At the DFT (PBEsol) level, Lu1 O1 Rb1 S1 (R3m) shows an electron effective mass m* of 0.34 m_0. According to DFT (PBE), Al1 Ga2 O12 P3 (C2) has an electron effective mass m* of 0.58 m_0. According to DFT (PBE), lithium antimonate (R3̄) has an electron effective mass m* of 0.44 m_0. According to DFT (PBEsol), Ge3SnSi2N8 (Pm) has an electron effective mass m* of 0.30 m_0. At the DFT (PBE) level, ScInTa2O8 (P2) shows an electron effective mass m* of 1.35 m_0. According to PBE+D3(BJ), Au1 Cu1 F2 O4 (C2) has an electron effective mass m* of 0.91 m_0. At the PW91 level, a two-dimensional (2D) nanosheet of As1 Br1 Zr1 (P3m1) (layer count 2) shows an electron effective mass m* of 1.40 m_0. According to SCAN, Ge1 Si5 Sn2 (P1) (remark: doubtful) has an electron effective mass m* of 0.19 m_0. According to PBE+D3(BJ), As1 Hg3 I1 S1 Se3 (P6₃mc) has an electron effective mass m* of 0.18 m_0. According to r²SCAN+D3(BJ), C1 Ge1 O8 Si1 Sn1 (Imm2) has an electron effective mass m* of 0.39 m_0. According to DFT (PBEsol), lithium tantalate (C2/m) has an electron effective mass m* of 1.29 m_0. According to DFT-LDA, a two-dimensional (2D) nanosheet of hafnium trisulfide (P2₁/m) (layer count 2) has an electron effective mass m* of 0.41 m_0. At the DFT (PBE) level, Sc2BiO4Br (P4/mmm) shows an electron effective mass m* of 0.87 m_0. At the r²SCAN+D3(BJ) level, a two-dimensional (2D) nanosheet of antimony sulfide (R3̄m) (1-layer-thick film) shows an electron effective mass m* of 0.17 m_0. According to rev-vdW-DF2, a two-dimensional (2D) nanosheet of S1 Se1 W1 (Cm) (layer count 3) (remark: doubtful) has an electron effective mass m* of 0.62 m_0. At the revPBE+D3(BJ) level, Ga2 Se1 Te1 (P3m1) shows an electron effective mass m* of 0.09 m_0. According to revPBE, Na3PSe4 (P-421c) has an electron effective mass m* of 0.62 m_0. At the r²SCAN+D3(BJ) level, As1 O4 P1 (Pnma) shows an electron effective mass m* of 1.18 m_0. At the DFT (PBEsol) level, Al2 As1 In1 P2 (P3m1) shows an electron effective mass m* of 0.34 m_0. According to WC, Nb1 O10 Ta1 V2 (Amm2) (remark: doubtful) has an electron effective mass m* of 1.03 m_0. According to DFT (PBEsol), Ag2 Li1 Nb1 S4 (P4̄2m) has an electron effective mass m* of 1.25 m_0. At the PBE+D3(BJ) level, a sheet of HfZrS4 (P21/m) (2 layers) (remark: doubtful) shows an electron effective mass m* of 0.48 m_0. At the DFT (PBE) level, Bi2 Na2 S3 Te1 (Cm) shows an electron effective mass m* of 0.22 m_0. At the optB88-vdW level, MoSSe (Imm2) (remark: doubtful) shows an electron effective mass m* of 0.57 m_0.